DFT results

Calculations on a neutral Sn atom on Al's site in bare AlN (112̄0) surface (in-plane supercell area of 1.07 nm²) with HSE06-D3(BJ)//r2SCAN+rVV10 (remark: r2SCAN+rVV10 missed its lab check; the reference has a trapped carrier, so it depends on that one's depth) yield an E_seg,5→surf (negative if favorable) of -3.10 eV, a segregation energy from the fifth atomic layer to the second atomic layer (negative if favourable) of -0.74 eV, an energy change on moving the atom from the fifth to the third atomic layer, negative if favourable of -0.60 eV and a segregation energy from the fifth atomic layer to the fourth atomic layer (negative if favourable) of -0.18 eV. Calculations on a neutral As atom on N's site in clean AlN(11-20) (1.07 nm² cell) with rev-vdW-DF2//r2SCAN+rVV10 (remark: r2SCAN+rVV10 missed its lab check) yield an E_seg,5→surf (negative if favorable) of -4.33 eV, a segregation energy from the fifth atomic layer to the second atomic layer (negative if favourable) of -0.71 eV, an energy change on moving the atom from the fifth to the third atomic layer, negative if favourable of -0.40 eV and a segregation energy from the fifth atomic layer to the fourth atomic layer (negative if favourable) of -0.06 eV. Calculations on a neutral S atom on N's site in bare AlN (112̄0) surface (in-plane supercell area of 1.07 nm²) with HSE06-D3(BJ)//r2SCAN+rVV10 (remark: r2SCAN+rVV10 missed its lab check; the reference has a trapped carrier, so it depends on that one's depth) yield an E_seg,5→surf (negative if favorable) of -3.03 eV, a segregation energy from the fifth atomic layer to the second atomic layer (negative if favourable) of -1.37 eV, an energy change on moving the atom from the fifth to the third atomic layer, negative if favourable of -0.74 eV and a segregation energy from the fifth atomic layer to the fourth atomic layer (negative if favourable) of -0.32 eV.